Compound & Space group & Method & Magnetic moment per atom [μ_B/atom] \\
\hline
BeB2C2 & Pmmn & r²SCAN+rVV10 & 0.00 \\